Computed values

r2SCAN gives Zr<sub>2</sub>ON<sub>2</sub> in P1, #1 a hole effective mass at 12° from the normal to the ab plane of 2.0 m_0, an effective hole mass 13° away from the [1−10] direction of 2.5 m_0 and an effective hole mass 16° away from the [110] direction of 3.6 m_0.
r2SCAN+U predicts that KTl<sub>2</sub>V<sub>3</sub>F<sub>12</sub> in R-3m, #166 has a local magnetic moment on V of 1.51 Bohr magnetons.
r2SCAN+rVV10 shifted to the HSE06 gap gives TaPCl<sub>10</sub> in P-1, #2 a n (λ = 589 nm, E at 20° to b) of 1.96, an index of refraction at 589 nm along a principal axis tilted 40° from a of 1.97 and a 589 nm refractive index for polarization 20° off the c-axis of 1.98.
r2SCAN gives SrAg2TiS4 in I222 a ΔE<sub>f</sub> of -1.2 eV atom⁻¹.
r2SCAN gives YHfCo2 in P4/mmm an electronic density of states N(E<sub>F</sub>) with SO coupling of 0.43 per eV per atom and a SOC-corrected cohesive energy of 5.10 eV atom⁻¹.
r2SCAN gives Yb<sub>2</sub>PdGe<sub>6</sub> in Amm2, #38 a reflectance (λ = 450 nm) of 53 %, a reflectance (λ = 550 nm) of 59 %, a reflectance (λ = 633 nm) of 61 % and a reflectance (λ = 650 nm) of 62 %.
r2SCAN predicts that La2In2Sn in C2/m has a ΔE<sub>f</sub> of -0.7 eV atom⁻¹.
r2SCAN predicts that VRuB<sub>2</sub> in Pmc2<sub>1</sub>, #26 (remark: metallic, and in good metals electrons carry most of the heat) has a B/G ratio of 1.97, a speed of longitudinal sound waves of 7.79 km s⁻¹, a transverse elastic wave velocity v<sub>t</sub> of 4.29 km s⁻¹, a mean acoustic wave velocity of 4.78 km s⁻¹, a θ<sub>Debye</sub> of 676 K and a minimum lattice thermal conductivity κ<sub>min</sub> of 2.1 W/m·K.
r2SCAN predicts that TiNbMn in I4mm, #107 has an unscreened free-carrier plasma energy ħω_p of 4.77 eV, a minimum unscreened plasma energy over polarizations of 3.94 eV, a lowest plasmon energy ħω_pl of 10.57 eV, a percentage of solar radiation absorbed by an opaque slab of 39 %, a luminous transmittance T<sub>lum</sub> for a 10 nm thin film of 10 % and a spectral width of the hyperbolic regime of 0.00 eV.
r2SCAN predicts that La3Ag3Au2 in P-62m has an unscreened free-carrier plasma energy ħω_p of 3.57 eV, a minimum unscreened plasma energy over polarizations of 3.50 eV, a lowest plasmon energy ħω_pl of 11.10 eV, a negative of the ratio of the real to the imaginary part of the permittivity at 633 nm of 0.41, a percentage of solar radiation absorbed by an opaque slab of 39 % and a luminous transmittance T<sub>lum</sub> for a 10 nm thin film of 37 %.
r2SCAN+rVV10 gives C3H3N7O3 in P-1 a mean atoms-in-molecules (AIM) basin volume for C of 6.5 Å3, a mean atoms-in-molecules (AIM) basin volume for H of 4.6 Å3, a mean atoms-in-molecules (AIM) basin volume for O of 14.8 Å3 and a mean atoms-in-molecules (AIM) basin volume for N of 12.6 Å3.
r2SCAN gives TiTaMoCo in F-43m, #216 an unscreened free-carrier plasma energy ħω_p of 3.73 eV, a minimum unscreened plasma energy over polarizations of 3.68 eV, a lowest plasmon energy ħω_pl of 15.68 eV, a percentage of solar radiation absorbed by an opaque slab of 38 %, a luminous transmittance T<sub>lum</sub> for a 10 nm thin film of 12 % and an average interband ε₂ between 800 and 2500 nm of 49.
r2SCAN gives Pb<sub>3</sub>CuGe<sub>5</sub>O<sub>14</sub> in C2/c, #15 a Ge–O nearest-neighbor distance of 1.72 Å, a Cu–O nearest-neighbor distance of 1.92 Å and a Pb–O nearest-neighbor distance of 2.27 Å.
r2SCAN predicts that NiPd<sub>2</sub>Cu<sub>2</sub> in C2/m, #12 has a nearest-neighbour Cu–Cu distance of 2.56 Å and a Ni–Pd nearest-neighbor distance of 2.57 Å.
HSE06 gives K<sub>2</sub>NpF<sub>6</sub> in Immm, #71 a calculated E<sub>g</sub>^dir of 4.01 eV.
r2SCAN gives γ-sodium hexafluorozirconate(IV) a mean atoms-in-molecules (AIM) basin volume for Na of 8.1 Å3, a mean atoms-in-molecules (AIM) basin volume for Zr of 9.8 Å3 and a mean atoms-in-molecules (AIM) basin volume for F of 15.3 Å3.
r2SCAN predicts that Mg<sub>2</sub>Pt<sub>5</sub>GaB<sub>2</sub> in P4/mbm, #127 has a Pt–B nearest-neighbor distance of 2.24 Å, a Mg–B nearest-neighbor distance of 2.61 Å and a Pt–Ga nearest-neighbor distance of 2.63 Å.
r2SCAN gives AgUNbO<sub>6</sub> in P-31c, #163 a mean atoms-in-molecules (AIM) basin volume for Ag of 18.9 Å3, a mean atoms-in-molecules (AIM) basin volume for U of 14.7 Å3, a mean atoms-in-molecules (AIM) basin volume for Nb of 9.3 Å3 and a mean atoms-in-molecules (AIM) basin volume for O of 14.3 Å3.
r2SCAN with spin–orbit coupling predicts that HfSe<sub>2</sub> (hafnium(IV) selenide) in R-3m, #166 has a Δ<sub>SO</sub> of 0.53 eV, a valence-band spin splitting of 0.00 meV, a valence-band spin-splitting strength α<sub>v</sub> of 0.00 eV Å, a conduction-band spin splitting of 0.00 meV and a SOC-induced spin-splitting parameter α (conduction band) of 0.00 eV Å.
r2SCAN gives Sc2Zn3Al in P63/mmc a ΔE<sub>f</sub> of -0.4 eV atom⁻¹.
r2SCAN gives CaNi<sub>12</sub>P<sub>6</sub> in R-3m, #166 a N_3d(E<sub>F</sub>) of Ca in states/(eV·Ca atom) of 0.40, a N_3d(E<sub>F</sub>) of Ni in states/(eV·Ni atom) of 0.64 and a N_3p(E<sub>F</sub>) of P in states/(eV·P atom) of 0.43.
r2SCAN gives SmPtSn in P-62m, #189 a dip position in the reflection spectrum of 480 nm and a reflectance at the local minimum of the reflection spectrum of 42 %.
r2SCAN predicts that Ba<sub>2</sub>Pd<sub>3</sub>P<sub>3</sub> in Immm, #71 has a G-modulus of 40.2 GPa, a tensile modulus of 105 GPa, a Poisson's ratio ν of 0.30, a mass density of 6.86 g/cc, a bulk modulus (K) of 87.5 GPa and a universal anisotropy index A^U of 0.09.
r2SCAN+rVV10 gives Sr<sub>2</sub>HfSe<sub>4</sub> in Pbam, #55 a C<sub>11</sub> of 86.1 GPa, a C<sub>12</sub> of 40.2 GPa, a C<sub>13</sub> of 31.0 GPa, a C<sub>22</sub> of 66.6 GPa, a C<sub>23</sub> of 35.5 GPa and a C<sub>33</sub> of 94.5 GPa.
r2SCAN+U gives NiIn<sub>2</sub>SnO<sub>6</sub> in R3, #146 an electron DOS effective mass of 0.23 m_0, an effective density of states in the conduction band at 300 K of 2.8e+18 cm^-3, a spacing of the two lowest conduction bands in the spin channel of the CBM of 2.40 eV, an effective hole mass of 8.8 m_0, a m*<sub>DOS</sub>,h of 14 m_0 and an effective density of states in the valence band at 300 K of 1.4e+21 cm^-3.
r2SCAN gives Li<sub>2</sub>USnSe<sub>4</sub> in P2/m, #10 an average Li Bader charge of 0.91 e, an average U Bader charge of 1.95 e, an average Sn Bader charge of 0.97 e and an average Se Bader charge of -1.19 e.
r2SCAN predicts that ZrCo<sub>2</sub>B<sub>2</sub> in I4/mmm, #139 has an interband part of Im ε(ω) at a photon energy of 0.5 eV of 15, an interband part of Im ε(ω) at a photon energy of 0.75 eV of 14, an interband part of Im ε(ω) at a photon energy of 1 eV of 17, an interband part of Im ε(ω) at a photon energy of 1.25 eV of 20, an interband part of Im ε(ω) at a photon energy of 1.5 eV of 21 and an interband part of Im ε(ω) at a photon energy of 2 eV of 24.
r2SCAN predicts that Mg7Ga3 in C2/m has a calculated band gap of 0.0 eV.
r2SCAN predicts that ordered Mg<sub>0.2</sub>Zn<sub>0.8</sub>Pd in P4/mmm, #123 has an average Mg Bader charge of 1.57 e, an average Pd Bader charge of -0.69 e and an average Zn Bader charge of 0.47 e.
r2SCAN gives Mg<sub>2</sub>Ag<sub>3</sub>Zn<sub>3</sub> in Pmmm, #47 a real part of the dielectric function at 633 nm of -24 and an ε″(633 nm) of 20.
r2SCAN gives La<sub>2</sub>Au<sub>2</sub>Ga in P4/mbm, #127 a mean atoms-in-molecules (AIM) basin volume for La of 22.5 Å3, a mean atoms-in-molecules (AIM) basin volume for Au of 28.1 Å3 and a mean atoms-in-molecules (AIM) basin volume for Ga of 28.0 Å3.
r2SCAN predicts that Ba<sub>2</sub>MgPuO<sub>6</sub> in Fm-3m, #225 has an E(VB) − E(VB−1) in the spin channel of the valence-band maximum of 1.04 eV.